optB88-vdW//rev-vdW-DF2 gives CH$_3$CH$_2$OH on the Ru(0001) surface at a 2,3-dimethyl-1,3-butadiene precoverage of 1.3 molecules nm⁻² (1.59 nm² cell, dmbd: 2,3-dimethylbutadiene) (remark: the same calculation in rev-vdW-DF2 missed its lab check on clean surfaces) a surface binding energy of the adsorbate, E$_b$ (negative if bound) of -0.81 eV.